Simulation summary

Task: estimate the ωB97M-V/SMD//B3LYP-D4 result for aqueous-phase scission of the germanium–tin bond in GeF3-SnH3 (a molecular model for GeSn) by the OH⁻ ion (microsolvated by 3 extra waters, 1 mol/L etchant, associative route) (remark: this method missed its lab check).
Answer: Gibbs free energy barrier at 25 °C (largest rise from the reactants or any preceding minimum) 103.9 kJ/mol, log10 k (Eyring, per bond, k in s⁻¹, 25 °C, 1 M etchant) -5.4 and dilute-limit log k at 25 °C (k = second-order Eyring rate constant per bond in M⁻¹ s⁻¹) 3.8

Q: What does transition-state theory on r2SCAN+rVV10 give for the reaction RuO4 → RuO4* (with its Ru=O added across a bond of the surface's Si, which opens) on amorphous SiO2 surface with a Si-CH3 density of 4.1 nm⁻² (1.45 nm² slab cell, gas phase at 10 Pa) (remark: this method missed its lab check on sticking probabilities; a lower, reacted state exists; may include the release of crowding strain; one patch of a glass that a learned potential made; the slab may have a lower form; with estimated vibrations)?
A: The log10 of the pre-exponential factor for the reaction from the adsorbed state in s⁻¹ at 250 °C is 11.6 and the log10 of the first-order rate constant for reaction of the adsorbed species, in s⁻¹, at 250 °C is -5.8.

Task: estimate the r2SCAN result for 3C-SiC (F-43m) with Bi on 6.25% of the C sites (3.0×10²¹ cm⁻³) (periodic array of neutral dopants, at the undoped r2SCAN lattice) (remark: not checked against measurements).
Answer: mean linear eigenstrain of the cell 2.511 %, linear lattice strain per unit dopant concentration 8.31 Å^3 and computed bandgap variation arising from impurity-induced lattice strain alone 0.049 eV

Task: estimate the rev-vdW-DF2 result for the reaction RhI2* → RhI* + I* on Si-terminated MnP-type RhSi(011) (axes b < a < c) (remark: this method puts whole depositions too far uphill).
Answer: ΔE_rxn (species adsorbed separately) 0.29 eV

Q: What does B3LYP-D4/C-PCM give for the second intermediate in the aqueous cleavage of the Al-O bond of Al(OH)2(H2O)-OAl(OH)2(H2O) (a cluster model of Al2O3) by H2O2 (keeping its O-O bond) (3 further explicit waters, etchant at 1 mol/L, a path on which the metal first binds the new group; at this point: with the bond whole and a new group other than water on the metal)?
A: The Al–O distance to the leaving group is 1.897 Å.

Q: What does HSE06 ΔSCF on r2SCAN geometries give for a Ga atom (with a share of the trapped electrons; neighbours O at 1.87, 1.89 and 1.93 Å; nearest metal In at 2.69 Å; 4.56 Å from the defect) at interstitial H (charge -1; as a hydroxyl; nearest metals Ga at 2.5 Å, In at 2.6 Å, Ga at 2.6 Å, In at 2.8 Å and Ga at 2.9 Å) in amorphous In-Ga oxide (In:Ga = 1:2) (remark: not checked against measurements; a learned potential made the glass; metals trap two of the electrons, and in HSE06 such forms are almost never as stable as charge +1; includes a lasting rearrangement of the glass; without the cell's charged background, about 0.2 eV higher per unit of positive charge)?
A: The ΔBE(Ga 2p) relative to the Ga mean in the defect-free film is -0.27 eV.

Task: estimate the HISS result for the O-site Cl dopant in amorphous InGaZnO (In/Ga/Zn = 2/3/1) (on a fourfold-coordinated O site with Ga (1.94, 2.06 Å) and In (2.23, 2.37 Å) neighbors in the defect-free host) (remark: a learned potential made the glass; not checked against measurements; one site in one model).
Answer: reaction energy Er for occupying the vacant O site from ½Cl2 (charge state going from 0 to +1, electron chemical potential at the CBM, negative if downhill) -1.65 eV and reaction energy Er for occupying the vacant O site from ½Cl2 (charge state going from +2 to +1, electron chemical potential at the CBM, negative if downhill) -2.22 eV

Task: estimate the PBE0-D3(BJ) result for the gas-phase reaction GeCl3(NHEt) → GeHCl3 + HN=CHMe.
Answer: size of the imaginary frequency along the reaction coordinate at the transition state 752 cm-1, interatomic distance between carbon and hydrogen in the transition state, for the bond that breaks 1.816 Å, interatomic distance between germanium and nitrogen in the transition state, for the bond that breaks 1.938 Å and Ge···H separation in the TS structure for the nascent bond 1.691 Å

Q: What does CCSD(T)//ωB97X-D3(BJ) give for the gas-phase ion-pair formation e⁻ + SiH3Br → SiH3⁺ + Br⁻ + e⁻ (remark: not checked against measurements)?
A: The 0 K thermochemical threshold energy is 8.71 eV.

Task: estimate the RPBE//rev-vdW-DF2 result for Al(C2H5)3Cl* + RhCl2* → Al(C2H5)2Cl* + Rh(C2H5)Cl2* on RhAl(110) (Al/Rh termination) (remark: the saddle is only one stage's, and another may be higher; DFT didn't follow the whole path).
Answer: reaction barrier referenced to the separately adsorbed reactants 0.94 eV

Task: estimate the transition-state theory on r2SCAN+rVV10 result for the reaction SnH3* → SnH* + H2(g) (elimination from an adsorbed fragment; the group's H leaves with one of its own H atoms) at two bonded surface atoms (Ge-SnH3 and Ge-H) on H-covered Si(110) surface, apart from the reacting sites (1.25 nm² surface cell) (remark: not checked against measurements; a higher saddle may lie on the way; the surface rearranged as it relaxed).
Answer: log10 of the rate constant in s⁻¹ at 400 °C 3.2, log10 of the rate constant in s⁻¹ at 600 °C 5.5, log10 of the rate constant in s⁻¹ at 800 °C 6.9 and log10 of the rate constant in s⁻¹ at 1000 °C 7.9

Task: estimate the rev-vdW-DF2 result for the reaction Ru(CH2CHCH2)2(cod)(g) + 3/2 CH3OH(g) → Ru(s) + 14/3 CH3CHCH2(g) + 3/2 CO(g) (cod: 1,5-cyclooctadiene) (remark: this method missed its lab check, putting depositions too far uphill).
Answer: reaction energy from total electronic energies 0.99 eV, ΔrG at 200 °C, pi = 1 bar for every gas -2.95 eV, ΔrG at 300 °C, pi = 1 bar for every gas -3.70 eV and ΔrG at 400 °C, pi = 1 bar for every gas -4.44 eV

Task: estimate the RPBE//rev-vdW-DF2 result for CH3CCC(CH3)O adsorbed on Ru/Si-terminated CsCl-type RuSi(110) (remark: the same calculation in rev-vdW-DF2 missed its lab check).
Answer: adsorption energy E_ads (negative = bound) -1.10 eV and formation energy (gas-phase references: CH4, H2O, H2) 6.78 eV

Q: What does B2GP-PLYP-D3(BJ)//ωB97X-D3(BJ) give for gas-phase CO⁺ formation via e⁻ + Ni(CO)3 → Ni(CO)2 + CO⁺ + 2e⁻ (remark: not checked against measurements)?
A: The 0 K thermochemical threshold energy is 15.75 eV.

Q: What does transition-state theory on rev-vdW-DF2//r2SCAN+rVV10 give for the reaction Ru(tmm)(CO)3 → Ru(tmm)(CO)2* + CO* (Ru(tmm)(CO)3 = tricarbonyl(trimethylenemethane)ruthenium) at a full inhibitor layer of trimethoxy(propyl)silane (bound by Si(nPr)(OMe)3 → SiC5H13O2* + CH2O* + ½ H2; 2.0 per nm²) on W(110) (clean surface) (1.48 nm² slab cell, gas phase at 10 Pa) (remark: not checked against measurements; from a constrained structure, not a true saddle; other bonds change too; the inhibitors move aside, over an unknown barrier; the top may be a constrained point on the way into the layer; with estimated vibrations)?
A: The activation energy for reaction out of the adsorbed state from the Arrhenius equation at 250 °C is 1.82 eV, the log10 of the first-order rate constant for reaction of the adsorbed species, in s⁻¹, at 250 °C is -7.2 and the log10 of forward reaction events per site per second at 250 °C, disregarding the reverse reaction is -16.1.

Task: estimate the binary-encounter-Bethe (BEB) theory on Hartree-Fock orbitals with an ωB97M-V threshold result for gaseous GeHBr2 (name: dibromogermyl radical) (remark: not checked against measurements).
Answer: electron-impact ionization rate constant (Maxwellian EEDF, Te = 2 eV) 3.9e-16 m³/s, electron-impact ionization rate constant (Maxwellian EEDF, Te = 3 eV) 3.1e-15 m³/s, electron-impact ionization rate constant (Maxwellian EEDF, Te = 5 eV) 2e-14 m³/s and electron-impact ionization rate constant (Maxwellian EEDF, Te = 10 eV) 9.4e-14 m³/s